Computed values

Task: estimate the PW91 result for a sheet of Ti2SSe3.
Answer: valence band maximum below the vacuum level 6.07 eV